DFT results

1. AgInBi2 [No. 71], under biaxial strain of -1% in the (001) plane: GGA-PBE a-axis lattice constant 3.505 Å, lattice constant b 4.631 Å, cell parameter along the c axis 14.07 Å, mass density 9.317 g cm⁻³, average nearest-neighbour interatomic distance 3.004 Å, shortest bond length from Bi to its first coordination sphere 3.105 Å
2. TiV2NbO8 [Cmmm]: GGA-PBE a-axis lattice constant 6.579 Å, lattice constant b 6.616 Å, cell parameter along the c axis 5.934 Å, mass density 4.766 g cm⁻³, average nearest-neighbour interatomic distance 1.961 Å, shortest bond length from O to its first coordination sphere 1.929 Å